Calculations on a free-standing (0001) nanofilm (thickness 1.16 nm) of Ti (P6_3/mmc) (number of atomic layers N = 5) with r²SCAN (remark: magnetic here, unlike the bulk, perhaps spuriously) yield a geometry-optimised interlayer separation (layers 1 and 2 from the top) of 2.197 Å, a geometry-optimised interlayer separation (layers 2 and 3 from the top) of 2.378 Å and a geometry-optimised interlayer separation (layers 3 and 4 from the top) of 2.378 Å.
With r²SCAN, we obtain for a free-standing 1.1 nm thick (100) film of CuAl2 (I4/mcm) (11 atomic layers, both faces Al-terminated and cut 1.09 Å above the next Al layer, with 3.5 H atoms/nm² adsorbed in an ordered layer on the top face) (remark: partly reconstructed from the ideal cut) a geometry-optimised interlayer separation (layers 1 and 2 from the top) of 0.939 Å, a geometry-optimised interlayer separation (layers 2 and 3 from the top) of 0.845 Å and a geometry-optimised interlayer separation (layers 3 and 4 from the top) of 1.050 Å.
Calculations on a free-standing (010) nanofilm (thickness 1.24 nm) of TiSi2 (Fddd) (18-atomic-layer slab, a shortest and c longest, Si termination on both sides, each cut 0.72 Å above the next Ti plane, ordered F overlayer adsorbed on the top side at a coverage of 4.9 atoms nm⁻²) with r²SCAN yield a geometry-optimised interlayer separation (layers 1 and 2 from the top) of 0.396 Å, a geometry-optimised interlayer separation (layers 2 and 3 from the top) of 0.989 Å and a geometry-optimised interlayer separation (layers 3 and 4 from the top) of 0.466 Å.
With r²SCAN, we obtain for a free-standing (100) nanofilm (thickness 1.75 nm) of CoSi (P2_13) (32 atomic layers thick, Co/Si termination on both sides, each cut 0.87 Å above the adjacent Co/Si layer, ordered H adsorption on the top side at a coverage of 5.2 atoms/nm²) (remark: magnetic here, unlike the bulk, perhaps spuriously) a geometry-optimised interlayer separation (layers 1 and 2 from the top) of 0.046 Å, a geometry-optimised interlayer separation (layers 2 and 3 from the top) of 0.711 Å and a geometry-optimised interlayer separation (layers 3 and 4 from the top) of 0.187 Å.
Calculations on a free-standing 0.64 nm thick (111) film of TaN (Fm-3m) (5 atomic layers, both faces Ta-terminated) with r²SCAN yield a geometry-optimised interlayer separation (layers 1 and 2 from the top) of 1.237 Å, a geometry-optimised interlayer separation (layers 2 and 3 from the top) of 1.254 Å and a geometry-optimised interlayer separation (layers 3 and 4 from the top) of 1.254 Å.
With r²SCAN, we obtain for a free-standing (001) nanofilm (thickness 2.14 nm) of Ru2Al3 (I4/mmm) (15 atomic layers thick, Al surface and Ru subsurface layers on each side, 1.26 Å apart before relaxation) a geometry-optimised interlayer separation (layers 1 and 2 from the top) of 1.159 Å, a geometry-optimised interlayer separation (layers 2 and 3 from the top) of 1.558 Å and a geometry-optimised interlayer separation (layers 3 and 4 from the top) of 1.486 Å.
Calculations on a free-standing (111) nanofilm (thickness 1.96 nm) of Al2Sc (Fd-3m) (17 atomic layers thick, Al surface and Sc subsurface layers on each side, 1.64 Å apart before relaxation) with r²SCAN yield a geometry-optimised interlayer separation (layers 1 and 2 from the top) of 1.460 Å, a geometry-optimised interlayer separation (layers 2 and 3 from the top) of 0.681 Å and a geometry-optimised interlayer separation (layers 3 and 4 from the top) of 0.608 Å.